First-principles data

- clean (110) surface of tungsten, dichlorobis(cyclopentadienyl)hafnium adsorbed on a full inhibitor layer of butanethiol (bound by BuSH → C4H9S* + ½ H2; 6.1 per nm²), less one molecule per cell,, 1.48 nm² cell: transition-state theory on optB88-vdW//r²SCAN+rVV10 (remark: not checked against measurements; the reference layer relaxed to a lower form; with estimated vibrations) Arrhenius activation energy of molecular desorption (250 °C) 0.72 eV, log10 of the rate constant of molecular desorption in s⁻¹ (150 °C) 9.0, log10 of the rate constant of molecular desorption in s⁻¹ (250 °C) 10.7, log10 of the rate constant of molecular desorption in s⁻¹ (350 °C) 11.8
- β-Si3N4(0001) with 6.0 OH and 6.0 NH per nm², carrying the product of O-H* + Mo(NMe2)4 → O-Mo(NMe2)3* + HNMe2, reaction Mo(NMe2)3* + H2 → MoH(NMe2)2* + HNMe2, 1.50 nm² cell: optB88-vdW//r²SCAN+rVV10 (remark: not checked against measurements; a bond of the adsorbed molecule is much longer than in the gas; the precursor's own reaction is doubtful; the slab has a lower form) activation barrier (from the adsorbed state) 1.11 eV
- (110) face of molybdenum with a half monolayer of atomic oxygen adsorbed in threefold hollow positions (2×1 periodicity), reaction RuCp2 → C10H9Ru* + H* (by C-H scission, on the surface's metal atoms; RuCp2 = bis(cyclopentadienyl)ruthenium), 1.12 nm² cell: r²SCAN+rVV10 (remark: this method missed its lab check on barriers) activation barrier (from the adsorbed state) 0.78 eV, transition-state energy (relative to the separated reactants) -0.06 eV
- (-111) facet of monoclinic HfO₂ bearing 2.3 terminal and 2.3 bridging hydroxyl (OH) groups per square nanometer, reaction O-H* + MoO2Cl2 → O-MoO2Cl* + HCl at a full inhibitor layer of (dimethylamino)trimethylsilane (bound by SiMe3(NMe2) + H* → SiC3H9* + C2H7N; 3.1 per nm²), less one molecule per cell,, 1.31 nm² cell: optB88-vdW//r²SCAN+rVV10 (remark: not checked against measurements; a lower path may exist; the reference layer relaxed to a lower form; the top may be a constrained point on the way into the layer) transition-state energy (relative to the separated reactants) -0.31 eV, shift of the transition-state energy by the inhibitor (inhibited less uninhibited surface, each at its best site) 1.37 eV
- Cu2O(100) with 5.6 bridging OH per nm² (a model of copper's native oxide), carrying the product of O-H* + RuCpEt(CO)2 → O-RuEt(CO)2* + CpH, H2 adsorbed, 1.43 nm² cell, gas at 10 Pa: transition-state theory on HSE06-D3(BJ)//r²SCAN+rVV10 (remark: not checked against measurements; the precursor's own reaction is doubtful) log10 of the equilibrium fractional coverage by the intact molecule, ignoring reactions (250 °C) -7.7
- wurtzite CoO(0001) with 5.7 bridging OH per nm² (a model of native cobalt oxide), reaction MoCl5 → MoCl4* + Cl* at a full inhibitor layer of butanethiol (bound by BuSH + OH* → C4H9S* + H2O; 5.7 per nm²), 1.40 nm² cell, gas at 10 Pa: transition-state theory on rev-vdW-DF2//r²SCAN+rVV10 (remark: not checked against measurements; a higher saddle may lie on the way; a surface atom is drawn up, over an unknown barrier; from a constrained structure, not a true saddle; its electronic state is in doubt; other bonds change too; the inhibitors move aside, over an unknown barrier; the top is only an upper limit; the top may be a constrained point on the way into the layer; this method nearly closes the oxide's gap; with estimated vibrations) log10 of the reverse rate constant in s⁻¹ (400 °C) -1.4
- TiN(111) + 1 ML O (next-layer N sites) + 1/3 ML H (on O), reaction Ru(C6H6)(chd) → Ru(C6H6)* + chd (Ru(C6H6)(chd) = (benzene)(1,3-cyclohexadiene)ruthenium), 0.93 nm² cell: rev-vdW-DF2//r²SCAN+rVV10 (remark: r2SCAN+rVV10 missed its lab check on barriers; crowded by its periodic images; its electronic state is in doubt) activation barrier (from the adsorbed state) 2.75 eV, transition-state energy (relative to the separated reactants) 1.93 eV
- clean (111) surface of copper, reaction [C6H6N]* + HfCp(OMe)3 → OMe* + [C6H6N]Hf(C5H5)(OMe)2 (HfCp(OMe)3 = (cyclopentadienyl)trimethoxohafnium) at a full inhibitor layer of aniline (bound by aniline → C6H6N* + ½ H2; 5.4 per nm²), 1.48 nm² cell, gas at 10 Pa: transition-state theory on optB88-vdW//r²SCAN+rVV10 (remark: not checked against measurements; a surface atom is drawn up, over an unknown barrier; no saddle was found; the products lie above the transition state; with estimated vibrations) log10 of the reaction probability per collision (250 °C) -16.7
- clean (10-10) surface of ruthenium, reaction MoCl5 → MoCl4* + Cl* at a full inhibitor layer of aniline (bound by aniline → C6H6N* + ½ H2; 3.3 per nm²), 0.92 nm² cell: r²SCAN+rVV10 (remark: not checked against measurements; its electronic state is in doubt; r2SCAN+rVV10's magnetism here may be an artefact; the inhibitors move aside, over an unknown barrier) transition-state energy (relative to the separated reactants) -1.18 eV, shift of the transition-state energy by the inhibitor (inhibited less uninhibited surface, each at its best site) 5.96 eV
- amorphous SiO₂ surface with an OH density of 4.1 nm⁻², reaction [C6H5O]* + Ru(EtCp)2 → EtCp* + [C6H5O]Ru(EtCp) (Ru(EtCp)2 = bis(ethylcyclopentadienyl)ruthenium) at a full inhibitor layer of phenol (bound by phenol + OH* → C6H5O* + H2O; 4.1 per nm²), less one molecule per cell,, 1.45 nm² cell, gas at 10 Pa: transition-state theory on rev-vdW-DF2//r²SCAN+rVV10 (remark: not checked against measurements; from a constrained structure, not a true saddle; one patch of a glass that a learned potential made; the slab has a lower form; with estimated vibrations) Arrhenius activation energy of the reaction from the adsorbed state (250 °C) 4.62 eV, log10 of the rate constant of the reaction from the adsorbed state in s⁻¹ (250 °C) -33.4, log10 of the reaction probability per collision (250 °C) -45.3
- bare cubic TaN(100), distorted, reaction MoCl5 → MoCl4* + Cl* at a full inhibitor layer of pyridine (bound by pyridine → C5H4N* + ½ H2; 5.2 per nm²), 1.54 nm² cell: r²SCAN+rVV10 (remark: not checked against measurements; from a constrained structure, not a true saddle; its electronic state is in doubt; the ideal slab's distortion is peculiar to this cell; the reference layer relaxed to a lower form) transition-state energy (relative to the separated reactants) -1.34 eV, shift of the transition-state energy by the inhibitor (inhibited less uninhibited surface, each at its best site) 6.05 eV
- rutile SnO₂(110) terminated by 4.7 terminal and 4.7 bridging OH groups per nm², reaction O-H* + HfCp(NMe2)3 → O-Hf(NMe2)3* + CpH (with further changes of bonds; HfCp(NMe2)3 = (cyclopentadienyl)tris(dimethylamido)hafnium), 1.29 nm² cell: rev-vdW-DF2//r²SCAN+rVV10 (remark: not checked against measurements; other bonds change too; sensitive to the slab's thickness) reaction energy (from the separated reactants to the separated products) -1.38 eV
- OH-terminated wurtzite ZnO(0001) with a bridging hydroxyl density of 5.6 nm⁻², reaction [C6H5N]H* + MoCl5 → [C6H5N]MoCl4* + HCl at a full inhibitor layer of aniline (bound by aniline + OH* → C6H6N* + H2O; 4.9 per nm²), 1.44 nm² cell, gas at 10 Pa: transition-state theory on optB88-vdW//r²SCAN+rVV10 (remark: not checked against measurements; from a constrained structure, not a true saddle; the adsorbed precursor is ionized, so this holds only at about one per cell; the final products' energy is unknown; the polar slab has an unscreened field; with estimated vibrations) log10 of the net rate per site in s⁻¹, ignoring competing reactions (250 °C) -35.2, log10 of the net rate per site in s⁻¹, ignoring competing reactions (400 °C) -27.5, log10 of the net rate per site in s⁻¹, ignoring competing reactions (550 °C) -22.6
- bare Co(0001), reaction [C4H10O3P]* + Ru(tmm)(CO)3 → [C4H10O3P]Ru(tmm)(CO)2* + CO (Ru(tmm)(CO)3 = tricarbonyl(trimethylenemethane)ruthenium) at a full inhibitor layer of butylphosphonic acid (bound by BuPO3H2 → PC4H10O3* + ½ H2; 5.4 per nm²), less one molecule per cell,, 1.47 nm² cell, gas at 10 Pa: transition-state theory on optB88-vdW//r²SCAN+rVV10 (remark: not checked against measurements; a spectator ligand has slipped on or left its metal; an unconfirmed saddle; other bonds change too; the top may be a constrained point on the way into the layer; with estimated vibrations) log10 of the net rate per site in s⁻¹, ignoring competing reactions (150 °C) -34.8, log10 of the net rate per site in s⁻¹, ignoring competing reactions (250 °C) -28.5, log10 of the net rate per site in s⁻¹, ignoring competing reactions (350 °C) -24.1
- oxidised Co versus amorphous SiO₂ pair: wurtzite CoO(0001) (5.7 bridging OH nm⁻²) against SiO₂ with 4.1 OH nm⁻², initial uptake of (cyclopentadienyl)tris(dimethylamido)hafnium with no inhibitor, precursor at 10 Pa: transition-state theory on r²SCAN+rVV10 (no better than guessing on published processes) (remark: this method missed its lab check on sticking probabilities; first steps on ideal surfaces, not a film's selectivity; one patch of a glass that a learned potential made; the slab has a lower form; this approach missed its lab check on selectivity; uptake on oxidised Co may be too high) log10 of the uptake rate on oxidised Co over that on SiO2 (150 °C) 0.0, log10 of the uptake rate on oxidised Co over that on SiO2 (250 °C) 0.0, log10 of the uptake rate on oxidised Co over that on SiO2 (350 °C) 0.0
- Si(100)-(2×1), with one Cl on each dimer atom, reaction MoCl5 → MoCl4* + Cl* (opening one of the surface's Si-Si bonds), 1.18 nm² cell, gas at 10 Pa: transition-state theory on rev-vdW-DF2//r²SCAN+rVV10 (remark: this method missed its lab check on sticking probabilities; a spin crossing wasn't calculated; an upper limit; with estimated vibrations) log10 of the rate constant of the reaction from the adsorbed state in s⁻¹ (250 °C) -6.0
- amorphous InGaZnO4 with 6.9 OH per nm², reaction O-H* + RuO4 → O-RuO3(OH)*, 1.16 nm² cell: r²SCAN+rVV10 (remark: one patch of a glass that a learned potential made; the slab has a lower form) H-O distance at the transition state (a bond that the reaction forms) 1.19 Å, Ru-O distance at the transition state (a bond that the reaction forms) 2.08 Å, O-H distance at the transition state (a bond that the reaction breaks) 1.24 Å, lower bound on the transition state's imaginary frequency 1316 cm-1
- amorphous MoO₃ surface bearing 4.1 OH groups per square nanometer, a model of the native oxide on Mo metal, reaction [C5H4N]H* + MoO2Cl2 → [C5H4N]MoO2Cl* + HCl at a full inhibitor layer of pyridine (bound by pyridine → C5H4N* + H*; 2.0 per nm²), 1.46 nm² cell: optB88-vdW//r²SCAN+rVV10 (remark: not checked against measurements; a structure isn't fully relaxed; from a constrained structure, not a true saddle; its electronic state is in doubt; one patch of a glass that a learned potential made) activation barrier (from the adsorbed state) 1.32 eV
- bare Si0.5Ge0.5(100), with buckled dimers (p(2×2)) versus amorphous SiO2 with 4.1 OH per nm², initial uptake of SiCl4 with no inhibitor, precursor at 10 Pa: transition-state theory on rev-vdW-DF2//r²SCAN+rVV10 (no better than guessing on published processes) (remark: this method missed its lab check on sticking probabilities; first steps on ideal surfaces, not a film's selectivity; one patch of a glass that a learned potential made; the limits are for a further step that takes 1 s or no time; the reference surface relaxed to a lower form; the slab has a lower form; this approach missed its lab check on selectivity; uptake on bare SiGe is rough) upper limit of log10 of the uptake rate on bare SiGe over that on SiO2 (600 °C) 4.2
- clean NiSi(010) facet (space group No. 62 in the Pnma setting, shortest lattice vector b), reaction Hf(NMe2)4 → Hf(NMe2)3* + NMe2* (Hf(NMe2)4 = tetrakis(dimethylamido)hafnium) at a full inhibitor layer of butanethiol (bound by BuSH → C4H9S* + H*; 4.4 per nm²), less one molecule per cell,, 1.13 nm² cell: r²SCAN+rVV10 (remark: not checked against measurements; from a constrained structure, not a true saddle; the reference layer relaxed to a lower form; the slab has a lower form) transition-state energy (relative to the separated reactants) 3.04 eV, shift of the transition-state energy by the inhibitor (inhibited less uninhibited surface, each at its best site) 5.67 eV